Calculated properties

* aqueous [Hf(C6H5O2)(OH)(H2O)5]²⁺, dodecahedral, singlet, ligand bound by 1 phenolic O and 1 phenolic OH, protonated at coordinated phenolic O; ligand, in any protonation state: catecholate: B3LYP-D4/C-PCM with no outer waters bond length from Hf to the ligand's phenolic O 2.064 Å, bond length from Hf to the ligand's phenolic OH 2.333 Å, r(Hf-OH) 2.004 Å, length of the shortest Hf–OH₂ bond 2.278 Å, length of the longest hafnium–water bond 2.363 Å